Computed values

Within DFT (PBE), the tantalum molybdenum nitride Ta3Mo3N4 (P4mm) (uniaxial [110] strain of -0.5%) is found to have a lowest optical-branch frequency at the BZ center (negative for an imaginary mode) of 74.01 cm-1.

NaCl-type tin antimonide (uniaxial [001] strain of +1%) was studied in MACE-MPA-0 (machine-learned potential), where its lowest optical-branch frequency at the BZ center (negative for an imaginary mode) equals 22.43 cm-1.

Within DFT (LDA), Ti3AlN (Pm-3m) (at 3 GPa) is found to have a lowest optical-branch frequency at the BZ center (negative for an imaginary mode) of 124.3 cm-1.

hexagonal diamond elemental tin ((11-20) in-plane biaxial strain of -2%) was studied in PET-OMat-S (machine-learned potential), where its lowest optical-branch frequency at the BZ center (negative for an imaginary mode) equals 25.88 cm-1.